DFT results

According to DD-PBE0 on HSE06 geometries, the Zr_{Hf}-S_{O} complex in baddeleyite-type HfO₂ (charge -1, spin 1/2, on the O site with 3 Hf at a mean 2.08 Å, about C1 symmetry, nucleus: Hf with 7 O at 2.05 to 2.25 Å, 3.49 Å from the atom with the most spin) has a net spin within the atom's Voronoi cell of 0.012 electrons. At the r²SCAN on HSE06 geometries level, the Sc_{Si}-F_{C} complex in 4H-SiC (4H polytype, charge -1, spin 1/2, on the hexagonal site of Si and the quasi-cubic site of C, about Cs symmetry, nucleus: Sc with 1 F at 2.02 Å and 3 C at 2.13 to 2.17 Å, part of the defect and with the most spin) shows a net spin within the atom's Voronoi cell of 0.208 electrons.